Calculations on the Sn_Al defect in ordered In0.25Al0.75As (#215) (atomically ordered alloy) with r2SCAN meta-GGA yield a Bader charge of the Sn atom in charge state +1 of 0.88 e.

With r2SCAN+rVV10, we obtain for a top Sn atom (originally bonded to 6 F) carrying 2 NMe3 on SnF4 (001) surface (1.65 nm² surface cell) (remark: a state may be metastable) an atomic charge of Sn from Bader analysis of 2.60 e, a total Bader charge of the ligands of 0.53 e, a Δz(Sn), outward positive of 3.79 Å, a smallest bond length linking the tin atom to the surface of 2.24 Å and a number of surface bonds retained by the Sn atom of 1.